Simulation summary

ordered K₂Se₀.₅S₀.₅ in P4/mmm by HSEsol (remark: doubtful: it includes the strain energy of another functional's geometry) → energy of mixing from K2S and K2Se in the Fm-3m structure 3.109 meV/atom